First-principles data

Q: What does r²SCAN give for triclinic BaP8 [P-1]?
A: The bulk modulus is 41 GPa.